Calculated properties

Nb2Mo3W3 (R-3m), 1 + 1 superlattice by r²SCAN => density of states within about 0.4 eV of the Fermi level 0.447 states/eV per atom
ZrSSe, sheet, two layers, turned 180°, S over Se by PBE+D3(BJ) (remark: doubtful) => electron affinity 5.4 eV
Co4WTi (F-43m, No. 216) by MACE-MPA-0 (machine-learned potential) => bulk modulus 209 GPa
Zr2SO (P-6m2, No. 187) by MACE-MPA-0+D3(BJ) (machine-learned potential) => volume 16 Å³/atom
SnS2, nanosheet, two layers, turned 180°, S over S by DFT-LDA => ionization energy 6.9 eV
Ni3Cu3Ir2 (P2/m, No. 10), 3 + 3 superlattice by PET-OMat-S (machine-learned potential) => volume 12 Å³/atom
InS, nanosheet, two layers, turned 180°, S over In by PBE+D3(BJ) => binding energy of the two layers 0.285 J/m²
EuSrAg2As2 (P-3m1) by PET-OMat-S (machine-learned potential) => elastic constant C44 26.21 GPa, Poisson's ratio (Hill average) 0.262, longitudinal speed of sound in a polycrystal 3.614 km/s, transverse speed of sound in a polycrystal 2.053 km/s, elastic Debye temperature 233.0 K
TiHfCN (P3m1, No. 156) by r²SCAN => energy of formation -1.3 eV/atom
VHfO4 (Cmmm, No. 65), 1 + 1 superlattice by r²SCAN => largest spin moment on one atom 1.022 μB
BiSbSTe2, nanosheet by PBE+D3(BJ) (remark: doubtful) => electron affinity 4.3 eV
ordered RhSi0.5Ge0.5 (Pmc21, No. 26), 1 + 1 superlattice by r²SCAN => volume 14 Å³/atom